First-principles data

* reaction NH* + O* → OH* + N* on Mo/N-terminated β-Mo2N(001): RPBE//rev-vdW-DF2 (remark: not checked against measurements) reaction energy at infinite separation of the adsorbed species 0.23 eV
* reaction Ni(CH3C(O)CC(CH3)O)* → Ni* + CH3C(O)CC(CH3)O* on Al/Ni-terminated NiAl(110): rev-vdW-DF2 (remark: this method puts whole depositions too far uphill) reaction energy at infinite separation of the adsorbed species 0.24 eV
* the reaction SiH2OH* → SiHOH* + H* on W(110): r²SCAN+rVV10//rev-vdW-DF2 (remark: not checked against measurements) reaction energy at infinite separation of the adsorbed species -0.48 eV
* surface reaction Ru(C2H5)* + O* ⟶ Ru(C2H4)* + OH* on the Ru(10-11) slab: rev-vdW-DF2 (remark: this method puts whole depositions too far uphill) reaction energy at infinite separation of the adsorbed species 0.27 eV
* the reaction SiBr* → Br* + Si* on Si/Ti-terminated C54-TiSi2(131) (axes a < b < c): rev-vdW-DF2 (remark: not checked against measurements) reaction energy at infinite separation of the adsorbed species -1.38 eV
* bare Pt(111), reaction Hf(NMe2)4 → Hf(NMe2)3* + NMe2* (Hf(NMe2)4 = tetrakis(dimethylamido)hafnium) at a full inhibitor layer of aniline (bound by aniline → aniline*; 1.8 per nm²), 1.67 nm² cell: rev-vdW-DF2//r²SCAN+rVV10 (remark: not checked against measurements; other bonds change too; the inhibitors move aside, over an unknown barrier) reaction energy from the separated reactants to the adsorbed products -0.44 eV
* organosilicate glass (SiCOH) with two methyl groups to three Si (modelled as Si27C18O45H54), reaction Si-O + H2S → Si-SH + H-O of one molecule with one Si-O bond, at one 1.62 Å bond picked as typical, with the attacked Si bonded to 4 O, and the leaving O to 2 Si at an angle of 139° to the bond: r²SCAN+rVV10 (remark: this method missed its lab check on reaction energies; the glass is a bond-switching model) reaction energy relative to the gas-phase molecule and the pristine glass (negative = exothermic) 0.67 eV
* 2×1-reconstructed Si(001) with unrebonded SB steps, otherwise H-terminated, reaction Cl* + H* → HCl(g) (recombinative desorption) at two neighbouring atoms of a step's edge (Ge-Cl and Ge-H), 4.73 nm² simulation cell: r²SCAN+rVV10 (remark: not checked against measurements; a state with two lone dangling bonds may have a lower, spin-polarized form) surface reaction energy excluding product desorption 2.16 eV
* elementary step RuF5* + AlH2* → RuF4* + AlH2F* on Al-terminated RuAl(100): rev-vdW-DF2 (remark: this method puts whole depositions too far uphill) reaction energy at infinite separation of the adsorbed species -2.12 eV
* bare Ge(100), with buckled dimers (p(2×2)), reaction Hf(NMe2)3* → Hf(NMe2)2* + NMe2* (further dissociation; following Hf(NMe2)4 → Hf(NMe2)3* + NMe2*; the grafted Hf is bonded to three Ge of the surface), 1.28 nm² cell: HSE06-D3(BJ)//r²SCAN+rVV10 (remark: not checked against measurements) reaction energy, E(products) − E(reactants) 2.13 eV, reaction energy to the product at the most stable site found 1.33 eV
* the reaction Ir(C2H5)Cl2* → Ir(C2H4)Cl2* + H* on Ir(111): optB88-vdW//rev-vdW-DF2 (remark: this method puts whole depositions too far uphill) reaction energy at infinite separation of the adsorbed species -0.29 eV
* the reaction Ta(HN(CH3)2)(N(CH3)2)2(NH2)* → Ta(N(CH3)2)2(NH2)* + HN(CH3)2* on N-terminated ε-TaN(10-11): rev-vdW-DF2 (remark: this method puts whole depositions too far uphill) reaction energy at infinite separation of the adsorbed species -1.05 eV
* surface step Ti(NH)(ads) → Ti(ads) + NH(ads) on TiN(100) with mixed N/Ti termination: optB88-vdW//rev-vdW-DF2 (remark: this method puts whole depositions too far uphill) reaction energy at infinite separation of the adsorbed species 1.97 eV
* bare β-Si3N4(10-10), etch step SOCl2(g) → Cl (on 1 Si) + SOCl (on 1 N), with the surface's N-Si parted (SOCl2 breaking its S-Cl bond), 1.32 nm² cell: RPBE//r²SCAN+rVV10 (remark: not checked against measurements) E(product) − E(separated reactants) -2.79 eV
* otherwise H-covered Si(001)-2×1, with one Sb atom in the nearest like top site that isn't bonded to the site, reaction Cl* + H* → HCl(g) (recombinative desorption) at neighbouring atoms of two dimers in one row (Si-Cl and Si-H), no H on Sb, 2.36 nm² cell: RPBE//r²SCAN+rVV10 (remark: not checked against measurements) reaction energy including product desorption 2.75 eV, surface reaction energy excluding product desorption 2.88 eV, desorption energy of the volatile product -0.13 eV
* bare (111) face of copper, reaction iPrOH → OiPr* + H* (by O-H scission; iPrOH = isopropanol), 0.88 nm² periodic slab model: r²SCAN+rVV10 (remark: not checked against measurements) reaction energy from the separated reactants to the adsorbed products -0.94 eV
* Al(CH3)2F* dissociation into Al(CH3)F* and CH3* on the Al/Rh-terminated RhAl(110) surface: RPBE//rev-vdW-DF2 (remark: this method puts whole depositions too far uphill) reaction energy at infinite separation of the adsorbed species -0.13 eV
* the reaction Rh(CH2CHCH2)(CO)2* → Rh(CO)2* + CH2CHCH2* on Rh(211): rev-vdW-DF2 (remark: this method puts whole depositions too far uphill) reaction energy at infinite separation of the adsorbed species -0.41 eV
* the reaction Co(PF2)(PF3)2* → Co(PF3)2* + PF2* on Al/Co-terminated CoAl(110): rev-vdW-DF2 (remark: this method puts whole depositions too far uphill; the program warned about an electronic state) reaction energy at infinite separation of the adsorbed species -0.02 eV
* ZrO2 with an amorphous structure, reaction Zr-O + H2O → Zr-OH + H-O of one molecule with one Zr-O bond, single 2.01 Å bond picked for low TS energy, attacked Zr 7-fold coordinated by O, leaving O 2-fold coordinated by Zr, bond angle at that O 150°: r²SCAN on r²SCAN+rVV10 geometries (remark: the same calculation in r2SCAN+rVV10 missed its lab check on reaction energies; a learned potential made the glass; other bonds change too; the search is unsure in glasses with a metal; the molecule falls apart with next to no barrier; the attacked bond doesn't fully break) reaction energy relative to the gas-phase molecule and the pristine glass (negative = exothermic) -0.41 eV
* CNH2* → NH2* + C* on Si-terminated IrSi(011) (b < a < c setting): RPBE//rev-vdW-DF2 (remark: not checked against measurements) reaction energy at infinite separation of the adsorbed species 0.54 eV
* amorphous Al2O3 surface with an OH density of 7.2 nm⁻², reaction [C4H9O3P]H* + MoOCl4 → [C4H9O3P]MoOCl3* + HCl at a full inhibitor layer of butylphosphonic acid (bound by BuPO3H2 + OH* → PC4H10O3* + H2O; 5.4 per nm²), 1.11 nm² periodic slab model: optB88-vdW//r²SCAN+rVV10 (remark: not checked against measurements; a chelated product may be lower; one patch of a glass that a learned potential made; other bonds change too; the reference layer relaxed to a lower form; the slab has a lower form) overall energy change of reaction from isolated reactants to isolated products 0.66 eV
* the reaction PF2O* → PF2* + O* on Co(0001): optB88-vdW//rev-vdW-DF2 (remark: not checked against measurements) reaction energy at infinite separation of the adsorbed species 0.15 eV
* Ta2O5 with an amorphous structure, reaction Ta-O + NH3 → Ta-NH2 + H-O of one molecule with one Ta-O bond, one bond chosen for product stability, 1.92 Å long, coordination 5 O at the attacked Ta and 2 Ta at the leaving O, angle at that O 153°: r²SCAN+rVV10 (remark: this method missed its lab check on reaction energies; a learned potential made the glass; other bonds change too; the search is unsure in glasses with a metal; the attacked bond doesn't fully break) reaction energy relative to the gas-phase molecule and the pristine glass (negative = exothermic) -0.66 eV